First-principles data

Q: What does DFT (PBEsol) give for Re substituting for Mo (next to 4 Mo and 4 W) in W5Mo3 (C2/m) (16.7% Re)?
A: The near-Fermi-level density of states (DOS, window half-width ≈ 0.4 eV) is 0.557 states/eV per atom.

Task: estimate the DFT (PBEsol) result for the neutral O vacancy (V$_{O}$) (site 2 of 3) in ordered Ba$_{0.5}$Sr$_{0.5}$NbO$_{3}$ (P4/mmm) (30-atom simulation cell, with respect to the elemental phases).
Answer: formation energy 6.12 eV